Simulation summary

r2SCAN+rVV10//rev-vdW-DF2 gives the reaction Ru(EtCp)2* → Ru(EtCp)* + (EtCp)* on Ru/Si-terminated CsCl-type RuSi(110) (remark: the same calculation in rev-vdW-DF2 missed its lab check; the saddle is mainly another motion than the bond's breaking) an energy barrier for the surface reaction from the adsorbed initial state of 2.13 eV and a transition-state energy relative to the gas-phase reactant of 1.06 eV.

LAK on r2SCAN geometries gives an In atom (bonded to 5 O at 2.03 to 2.27 Å) in a-InGaZnO4 (low density, 5.53 g/cc) (defect-free, melt-quenched sample 5) (remark: such values missed their lab check, which had only other elements; a learned potential made the glass) a ¹¹⁵In C_Q of -241 MHz.

rev-vdW-DF2//r2SCAN+rVV10 predicts that the reaction AlCl3(g) → AlCl2* + Cl* (dissociative adsorption) at two neighbouring atoms of a step's edge (bare Si and bare Si) on bilayer-stepped 4H-SiC(000-1), otherwise H-saturated (2.62 nm² slab cell) (remark: not checked against measurements; a structure isn't fully relaxed; its electronic state is in doubt) has a precursor-state adsorption energy before reaction (negative = bound) of -3.27 eV.

optB88-vdW//rev-vdW-DF2 predicts that the reaction Co(acac)2(g) + 2 SiH2I2(g) → CoSi2(s) + 2 CH3CCH(g) + 2 HCHO(g) + 2 CO(g) + H2(g) + 4 HI(g) (acac: acetylacetonate) (remark: this method missed its lab check, putting depositions too far uphill) has an electronic contribution to the reaction energy of 9.63 eV, a thermodynamic driving force as ΔG of reaction at 200 °C, each gas at 1 bar of 3.07 eV, a thermodynamic driving force as ΔG of reaction at 300 °C, each gas at 1 bar of 1.89 eV and a thermodynamic driving force as ΔG of reaction at 400 °C, each gas at 1 bar of 0.72 eV.

transition-state theory on rev-vdW-DF2//r2SCAN+rVV10 predicts that the reaction Ru(tmm)(CO)3 → Ru(tmm)(CO)2* + CO (Ru(tmm)(CO)3 = tricarbonyl(trimethylenemethane)ruthenium) on non-crystalline Si3N4 with areal densities of 4.3 F and 4.3 NH per square nanometre (1.16 nm² surface unit cell, gas-phase pressure of 10 Pa) (remark: this method missed its lab check on sticking probabilities; its edge-sharing tetrahedra may be unusually reactive; one patch of a glass that a learned potential made; the slab has a lower form; with estimated vibrations) has a log₁₀ of the net reaction rate per surface site (s⁻¹) at 150 °C, side reactions ignored of -16.3, a log₁₀ of the net reaction rate per surface site (s⁻¹) at 250 °C, side reactions ignored of -13.1, a log₁₀ of the net reaction rate per surface site (s⁻¹) at 350 °C, side reactions ignored of -11.0 and a log₁₀ of the net reaction rate per surface site (s⁻¹) at 450 °C, side reactions ignored of -9.4.

HSE06 on r2SCAN geometries gives a Ga atom (bonded to 4 O; 2.82 Å from the defect) at an O vacancy holding two H (charge +2; as one H on metal and a hydroxyl; the missing O was bonded to 3 Ga; nearest metals Ga at 1.6 Å, Ga at 2.0 Å, Ga at 2.7 Å, Ga at 3.4 Å and Ga at 3.4 Å) in a-GaZnO (Ga:Zn = 2:1) (remark: such values missed their lab check; a learned potential made the glass; includes a lasting rearrangement of the glass; the sign means little, as η is near 1) a ⁷¹Ga QCC (C_Q) of 28.0 MHz.

RPBE//r2SCAN+rVV10 gives the reaction O(g) → O(surface) on initially clean Ru(0001) after adsorption of 1.3 O atoms per nm² (lateral cell area of 0.76 nm²) (remark: r2SCAN+rVV10 missed its lab check) a cumulative average reaction energy up to this coverage, starting from zero of -5.49 eV.

DFT-r2SCAN gives Ni-doped Σ3 (111)[1-10] symmetric tilt grain boundary in bcc Mo (solute coverage of one atom per 0.69 nm²) (remark: this method missed its lab check) a solute segregation energy to the lowest-energy site from a substitutional site in bulk Mo (negative if bound) of -1.59 eV.

PBE0-D3(BJ)//ωB97X-D3(BJ) predicts that the dipolar dissociation (DD) channel e⁻ + IrClBr2 → Cl⁻ + [IrBr2]⁺ + e⁻ (gas phase) (remark: not checked against measurements; a ground state's spin is unsure) has a thermochemical threshold at 0 K of 8.56 eV.

DFT-r2SCAN predicts that wurtzite AlN with Be on 12.5% of the cation sites and compensating vacancies on 4.17% of the N sites (stress-free, one quasi-random Al42Be6N46 cell, single domain) (remark: the same calculation in r2SCAN+rVV10 missed its lab check) has a piezoelectric charge constant d33 of 5.3 pm/V, a piezoelectric charge constant d31 of -2.2 pm/V, a piezoelectric charge constant d15 of -2.3 pm/V and an effective piezoelectric coefficient d33,f of a clamped film along c of 4.03 pm/V.

HSE06-D3(BJ)//r2SCAN+rVV10 predicts that the reaction O-[C5H13O2Si]* + MoOCl4 → O-MoCl4(O[C5H13O2Si])* at a full inhibitor layer of trimethoxy(propyl)silane (bound by Si(nPr)(OMe)3 + H* → SiC5H13O2* + CH4O; 2.8 per nm²), less one molecule per cell, on amorphous SiO2 with 4.1 OH/nm² (lateral cell area: 1.45 nm²) (remark: not checked against measurements; one patch of a glass that a learned potential made; the slab has a lower form) has a final-state energy with products adsorbed, relative to reactants at infinite separation of 0.09 eV.

transition-state theory on ωB97M-V//PBE0-D3(BJ) gives the gas-phase reaction NbF5 + H2 → NbHF4 + HF (remark: not checked against measurements; the saddle lies below the separated products) a base-10 logarithm of the per-molecule reaction rate in s⁻¹ at 200 °C and p(co-reactant) = 100 Pa of -12.4, a base-10 logarithm of the per-molecule reaction rate in s⁻¹ at 300 °C and p(co-reactant) = 100 Pa of -9.5 and a base-10 logarithm of the per-molecule reaction rate in s⁻¹ at 400 °C and p(co-reactant) = 100 Pa of -7.5.

harmonic transition-state theory on optB88-vdW//rev-vdW-DF2 predicts that the dissociation of adsorbed CoCl2 into adsorbed CoCl and Cl on Co(0001) (remark: the same calculation in rev-vdW-DF2 missed its lab check on barriers; it probably has a faster way to split) has a 200 °C forward rate constant, log10(k/s⁻¹) of 9.9, a 300 °C forward rate constant, log10(k/s⁻¹) of 10.4, a 400 °C forward rate constant, log10(k/s⁻¹) of 10.7, a log10(k_rev/s⁻¹) at 300 °C, per site at unit coverages of 10.7 and a log10 of the reaction probability per incident gas molecule at 300 °C of 0.0.

r2SCAN with half a core hole predicts that an O atom (neighbours Zn at 1.94 Å (which has 4 O), In at 2.03 Å (4 O), In at 2.03 Å (6 O)) in amorphous In-Ga-Zn oxide (In:Ga:Zn = 10:1:1) (defect-free, quenched sample 4, rearranged to a lower form, 1 eV broadening, energy scale calibrated to ZnO's measured peak) (remark: not checked against measurements; a learned potential made the glass) has a cross section at the 1st of 2 maxima in the O K-edge NEXAFS spectrum of 0.84 Mb and an O K-edge absorption cross section at the 2nd of 2 peaks of 1.08 Mb.

r2SCAN+rVV10 gives a free-standing (110) film of 6 cation layers cut from tetragonal (P42/nmc) Hf0.5Zr0.5O2 (indexed on a 3.6 × 3.6 × 5.2 Å cell, Hf and Zr in alternate planes, with 1 NH3 taken up on each face per 26 Å² cell) (remark: not checked against measurements; it may have no barrier to the lower form; only metastable) a magnitude of the in-plane cation off-centering relative to the anions at the slab center of 0.036 Å and a mid-film cation–anion polar displacement (out-of-plane magnitude) of 0.000 Å.

rev-vdW-DF2 gives the reaction Ta(N(CH3)2)5(g) + 3/2 [AlI3]2(g) + 2 H2(g) → Al3Ta(s) + 5 CH3NCH2(g) + 9 HI(g) (remark: this method missed its lab check, putting depositions too far uphill) an electronic contribution to the reaction energy of 15.42 eV, a thermodynamic driving force as ΔG of reaction at 200 °C, each gas at 1 bar of 7.36 eV, a thermodynamic driving force as ΔG of reaction at 300 °C, each gas at 1 bar of 5.93 eV and a thermodynamic driving force as ΔG of reaction at 400 °C, each gas at 1 bar of 4.51 eV.

PBEsol with spin–orbit coupling + Landauer transport predicts that the asymmetric 51.7° grain boundary (6 -8 5)/(2 0 -1) (Σ25) in fcc Ir (remark: the same calculation in r2SCAN missed its lab check) has a Sharvin-corrected specific resistance of 0.629 fΩ m², a mean probability of electron backscattering into the (6 -8 5) grain for incidence from that grain of 53.3 %, a mean probability of electron backscattering into the (2 0 -1) grain for incidence from that grain of 55.7 % and a conductance per area from the Landauer formula of 0.8668 ×10¹⁵ S/m².

r2SCAN-D4/SMD//B3LYP-D4 gives aqueous-phase Mo–O bond scission in the MoO3 cluster model MoO2(OH)-OMoO2OH by CH3COOH (alternative path (not the lowest found) with the incoming ligand adding to the metal first, 3 extra explicit waters, 1 M etchant) (remark: this method missed its lab check; the metal has fewer neighbors than in many solids, so may react far more easily than its film; the metal may hold too few waters; ωB97M-V's barriers on metals are below measured ones; forms with a further bridge, which can be much lower, were left out) a maximum Gibbs energy rise from the reactants or any minimum to a later transition state at 25 °C of 49.1 kJ/mol.

r2SCAN+rVV10 predicts that the etch step *Cu + *Br → CuBr(g) (the Cu is an adatom, and takes Br from the terrace) on Cu(100) with 1.0×10¹⁴ Br/cm² on its terrace (lateral cell area of 1.01 nm²) (remark: not checked against measurements) has a ΔE_rxn including desorption of the products of 3.45 eV, a ΔE_rxn before desorption of the products of 0.12 eV and a desorption energy (E_des) of the gas-phase product of 3.33 eV.

RPBE//rev-vdW-DF2 gives chlorine loss from adsorbed SiClF2 (SiClF2* → SiF2* + Cl*) on the Ni/Si-terminated NiSi(010) slab with bulk axes b < a < c (remark: not checked against measurements) a surface reaction energy ΔE, each adsorbate in its own cell of -0.44 eV.

r2SCAN + defect scattering theory gives the Al self-interstitial in Nb3Al (triniobium aluminide) (Pm-3n, No. 223) (remark: not checked against measurements; the lattice has imaginary phonons in one or more functionals; may not be converged with the cell's size; a host atom left its site as it relaxed; may depend on the cell's size) a dρ_0/dc (c → 0) of 62.2 μΩ cm per at.%.

optB88-vdW//rev-vdW-DF2 predicts that adsorbed CH3O on β-phase Mo2N(001) with a mixed Mo–N termination (remark: the same calculation in rev-vdW-DF2 missed its lab check) has a ΔEf (vs. CH4(g), H2O(g), H2(g)) of -0.16 eV.

r2SCAN+rVV10//rev-vdW-DF2 gives C2H5/Rh(111) (simulation cell of 1.01 nm² in the surface plane) (remark: the slab's lower magnetic state isn't used) an adlayer formation energy per adsorbate at 7.0/nm², with gaseous CH4 and H2 as reference states of 1.19 eV, an adlayer formation energy per adsorbate at 7.9/nm², with gaseous CH4 and H2 as reference states of 1.38 eV and an adlayer formation energy per adsorbate at 8.9/nm², with gaseous CH4 and H2 as reference states of 1.62 eV.

DFT (LDA) predicts that titanium-doped HfO2 in the polar Pca2_1 phase, Ti on 6.25% of cation sites ((111) growth plane, +3% biaxial strain, disorder represented by a single quasi-random Hf30Ti2O64 supercell) (remark: not checked against measurements) has a mean high-frequency relative permittivity of 5.27.